Computed values

ordered Ga₀.₆Al₀.₄As₀.₅P₀.₃Sb₀.₂ (C2) by hybrid DFT (HSE06) => mixing energy relative to Ga₃Al₂P₄Sb and Ga₃Al₂As₄Sb in the Imm2 structure 3.891 meV per atom